Computed values

bare anatase-phase TiO2 (101) substrate, Cl atom (bonded to Al, and to Ti of the surface) of intact adsorbed AlMe2Cl, surface coverage 0.86 nm⁻²; PBEsol ΔSCF on r2SCAN+rVV10 geometries (remark: not checked against measurements); ΔBE Cl 2p3/2 vs. gaseous AlMe2Cl reference (Cl bonded to Al) -1.38 eV
tetragonal SrTiO3(001) (TiO2 termination), clean at the outset, after O→F exchange of 2.5 O per nm² with 2 F per O removed, removal of one surface atom as SrF2(g), in-plane supercell area: 1.21 nm2; r2SCAN+rVV10 (remark: not checked against measurements; an upper bound); removal energy at the easiest site found, with any ligands taken from the surface 5.27 eV
O-deficient site (V_O) with 2 H added, close to the a-HfO2/a-InGaZnO4 interface, a-InGaZnO4 side of interface 2, d = 2.0 Å; HISS (remark: one site in one model; a metastable level in HSE06; the glass itself may hold the carrier; the passivant doesn't stay bonded at the defect; the same calculation in HSE06 missed its lab check); thermodynamic transition level ε(+3/+2) relative to the valence band maximum of amorphous InGaZnO4 2.80 eV
isolated Sb atom dissolved in sp²-bonded a-BN, charge state q = 0, lowest-energy site per supercell, averaged over supercells; PBEsol on r2SCAN geometries (remark: not checked against measurements; the glass is a bond-switching model; the guest binds to a flaw of the glass in some cells; the glass settled further in some cells); heat of solution relative to bulk Sb 1.05 eV; solution energy referenced to the isolated Sb atom -2.05 eV
amorphous indium-zinc oxide (1:2 In:Zn), O atom (bonded to 2 In and 2 Zn; 2.94 Å from the defect) at an O vacancy (charge +2; the missing O was bonded to 2 In and 2 Zn; nearest metals In at 2.2 Å, Zn at 2.2 Å, In at 2.3 Å, Zn at 2.8 Å and Zn at 3.4 Å); r2SCAN (remark: such values missed their lab check; a learned potential made the glass); ¹⁷O QCC (C_Q) -3.29 MHz; quadrupole asymmetry parameter η 0.83
elementary step Al(CH3)3* + * → Al(CH3)2* + CH3* on Pt(111); harmonic transition-state theory on r2SCAN+rVV10//rev-vdW-DF2 (remark: the same calculation in rev-vdW-DF2 missed its lab check on barriers; a bond is so stretched that an adsorbate may be little more than its pieces; a reactant or product has no intact minimum; further bonds break past the saddle); log₁₀ of the forward rate constant k_f (s⁻¹) at 200 °C 11.9; log₁₀ of the forward rate constant k_f (s⁻¹) at 300 °C 12.0; log₁₀ of the forward rate constant k_f (s⁻¹) at 400 °C 12.1
α-Al2O3 (R-3c), vanadium (V, which isn't a vacancy) on Al's site, charge +1, spin 1/2, about C1 symmetry, nucleus: O with 1 V at 1.80 Å and 3 Al at 1.91 to 2.07 Å, 1.8 Å from the atom with the most spin; r2SCAN on HSE06 geometries (remark: in a test radical the isotropic part was over 25% off the all-electron value); isotropic ¹⁷O hyperfine constant A_iso 6.58 MHz; anisotropic part b of the ¹⁷O hyperfine interaction (A∥ = a_iso + 2b) 1.22 MHz
one Cl atom replacing one O atom in amorphous In-Ga-Zn oxide (In:Ga:Zn atomic ratio 4:2:3), at the oxygen site whose three bonds to indium measured 2.05, 2.10 and 2.11 Å before defect formation; HISS (remark: a learned potential made the glass; not checked against measurements; one site in one model; includes a lasting rearrangement of the glass); Fermi level, counted upwards from the conduction band minimum, at which the ion takes two electrons and parts into a neutral O vacancy and a distant ion (charge +1) 0.29 eV